DFT results

AgCu<sub>4</sub>PdSn<sub>2</sub> (Pmm2) by PBEsol => formation energy from the elements -0.11 eV/atom
Ru<sub>3</sub>Co<sub>2</sub> (I4/mmm), +1.2% strain applied along the [001] axis by r²SCAN (remark: doubtful: it relaxed to a cell whose proportions differ from the given one's by over 8%) => atomic volume 12.7 Å³/atom
SnGe2C3Si2 (P1), +2.4% biaxial strain in the (001) plane by HSE06 => calculated band-gap energy 0.53 eV
YScCu<sub>2</sub>Te<sub>4</sub> (P2/m) by HSE06 => calculated minimum direct energy gap 1.212 eV, median of the optical transition energies 3.905 eV
WTi<sub>2</sub>S<sub>2</sub>Se<sub>4</sub> (P3m1) by PBEsol+DMFT => largest long-lived d-shell local moment in the paramagnetic state 0.057 μB, maximum short-time (τ = 0) d-shell moment 1.492 μB, QP mass enhancement 1.075
Sr<sub>2</sub>ZrSnO<sub>6</sub> (P4/mmm) by MS1 => strong optical absorption onset E<sub>onset</sub> at 10 μm⁻¹ 5.031 eV, reflectance R at λ = 589 nm 11.71 %, optical constant n at 589 nm 2.040, imaginary part of the refractive index at 589 nm 0.000, optical constant n at 193 nm 2.664, imaginary part of the refractive index at 193 nm 1.024
HfZrPt<sub>2</sub>Pd<sub>4</sub> (P4/mmm), ε<sub>biax</sub> = +0.8% in the (110) plane by PBEsol (remark: doubtful: the average over energy may be far from the value at the Fermi level itself, and can even change the other way) => electronic DOS in a window of about ±0.2 eV centered on the Fermi energy 0.255 states/eV per atom
SiTe<sub>2</sub> (Pa-3), -1.6% strain applied along the [111] axis by r²SCAN => electronic DOS in a window of about ±0.4 eV centered on the Fermi energy 0.549 states/eV per atom, strain energy 1.441 meV per atom, uniaxial stress (+ tensile, − compressive) -1.087 GPa
Ti<sub>3</sub>Nb<sub>2</sub>V<sub>2</sub>N<sub>7</sub> (R3m), ε<sub>biax</sub> = +0.75% in the (0001) plane by PET-MAD-S 1.6 (machine-learned potential) => strain energy 1.084 meV per atom, average in-plane stress (tensile positive) 2.470 GPa
Kr (P6<sub>3</sub>/mmc) by vdW-DF3-opt1 => atomic volume 42.2 Å³/atom
HfVSe<sub>3</sub>Te (P3m1) by rVV10+SOC => magnetization M 0.19 μB/atom
SnCdSeTe (R3m), in the SnGeSeTe lattice by LDA => electronic DOS in a window of about ±0.2 eV centered on the Fermi energy 0.148 states/eV per atom
ScB<sub>3</sub>N<sub>4</sub> (Amm2) by RPA@r2SCAN => formation energy from the elements -0.78 eV/atom
trigonal BaSi<sub>2</sub>, ε<sub>biax</sub> = +1.5% in the (11-20) plane by HSE06 => calculated band-gap energy 0.00 eV; vs expt.: unstrained BaSi2 (Pnma): band gap 1.3 eV
PbMgSeTe (Pmn21) by HSE06 => formation energy from the elements -0.85 eV/atom
NbSe<sub>2</sub> (P6<sub>3</sub>/mmc), +3% strain applied along the [1-100] axis by vdW-DF-cx => electronic DOS in a window of about ±0.4 eV centered on the Fermi energy 0.643 states/eV per atom
Bi<sub>2</sub>CF<sub>2</sub> (P-3m1) by r²SCAN => second-order elastic constant C<sub>44</sub> 42.89 GPa, ν<sub>VRH</sub> 0.323, longitudinal acoustic velocity (polycrystalline average) 3.627 km s⁻¹, transverse wave speed c<sub>T</sub> in a polycrystalline solid 1.855 km s⁻¹, elastic-constant Debye temperature T<sub>D</sub> 241.0 K
Zr3S2Se2Te2 (P3m1), P3m1 order with 21% unlike pairs by r2SCAN+D3(BJ) => atomic volume 27.1 Å³/atom
LiFeF<sub>6</sub> (R-3) by PET-OMat-S (machine-learned potential) => atomic volume 15.1 Å³/atom
Sc<sub>4</sub>N<sub>2</sub>Te<sub>3</sub> (Pnma), +3% strain applied along the [100] axis by GW (G0W0@PBE) => calculated minimum direct energy gap 2.008 eV
HfTiCl<sub>6</sub> (Fm-3m) by r²SCAN => magnetization M 0.25 μB/atom
BaAl2S4 (I422) by PBEsol => atomic volume 24.8 Å³/atom
MgZnLa2In2 (Cmme) by SCAN+rVV10 (remark: doubtful: it includes the strain energy of another functional's geometry) => formation energy from the elements -0.47 eV/atom
Au<sub>2</sub>CuSb<sub>4</sub> (R-3m) by AM05 => formation energy from the elements 0.00 eV/atom